{"formula": "NiPt2Zn", "sg": "#123", "xc": "DFT-r2SCAN", "shear modulus [GPa]": 77.7, "Young's modulus [GPa]": 208}
{"formula": "NaIn5Se4S4", "sg": "#216", "xc": "r2SCAN+rVV10", "shear modulus [GPa]": 14, "Young's modulus [GPa]": 38.8}
{"formula": "Li3PS4", "sg": "#161", "measured": "Li3PS4 (amorphous): Young's modulus = 17 GPa (75Li2S-25P2S5 glass, approximate, compression stress-strain curve)", "xc": "DFT-r2SCAN", "shear modulus [GPa]": 13, "Young's modulus [GPa]": 34}
{"formula": "ThCr2Si2-type YIr2Si2", "xc": "DFT-r2SCAN", "shear modulus [GPa]": 115, "Young's modulus [GPa]": 287}
{"formula": "Pd2Be", "sg": "#139", "xc": "DFT-r2SCAN", "shear modulus [GPa]": 70.1, "Young's modulus [GPa]": 187}
{"formula": "PbMg(CO3)2", "sg": "#167", "xc": "DFT-r2SCAN", "shear modulus [GPa]": 33, "Young's modulus [GPa]": 87}
{"formula": "ScNiAs", "sg": "P63/mmc", "case": "no spin", "xc": "DFT-r2SCAN", "shear modulus [GPa]": 66, "Young's modulus [GPa]": 170}
{"formula": "TlAuF6", "sg": "#92", "xc": "r2SCAN+rVV10", "shear modulus [GPa]": 18, "Young's modulus [GPa]": 47}